{"compound": "C5Nb6(210) slab", "space_group": "Pmmm", "method": "r2SCAN meta-GGA", "E_vac − E_F [eV]": 3.44}
{"compound": "Nb6SbTa(210) slab", "space_group": "Pm-3", "method": "r2SCAN meta-GGA", "E_vac − E_F [eV]": 3.81}
{"compound": "Au6Ca(11-2) slab", "space_group": "C2/c", "method": "r2SCAN meta-GGA", "E_vac − E_F [eV]": 4.72}
{"compound": "LuTe3 (lutetium tritelluride)", "space_group": "Cmcm", "system": "(010) surface plane", "method": "r²SCAN+rVV10", "E_vac − E_F [eV]": 4.91}
{"compound": "Sc6GeS3", "space_group": "P21/m", "system": "(10-3) surface", "method": "r2SCAN meta-GGA", "E_vac − E_F [eV]": 3.15}
{"compound": "CNPt2V4(10-10) slab", "space_group": "P-3m1", "method": "r2SCAN meta-GGA", "E_vac − E_F [eV]": 4.50}
{"compound": "sudburyite (palladium antimonide)", "system": "(20-21) surface plane", "method": "r2SCAN meta-GGA", "E_vac − E_F [eV]": 4.63}
{"compound": "GeHfPd(11-3) slab", "space_group": "P2_1/m", "method": "r2SCAN meta-GGA", "E_vac − E_F [eV]": 4.47}
{"compound": "FeIrZr(112) slab", "space_group": "Imma", "method": "r2SCAN meta-GGA", "E_vac − E_F [eV]": 4.09}
{"compound": "PdTiZr(111) slab", "space_group": "P4/nmm", "method": "r²SCAN+rVV10", "E_vac − E_F [eV]": 3.76}
{"compound": "Hg2Mg(110) slab", "space_group": "I4/mmm", "method": "DFT (PBEsol)", "E_vac − E_F [eV]": 4.02}
{"compound": "GaGeO2", "space_group": "R-3m", "system": "(01-12) surface", "method": "r2SCAN meta-GGA", "E_vac − E_F [eV]": 4.48}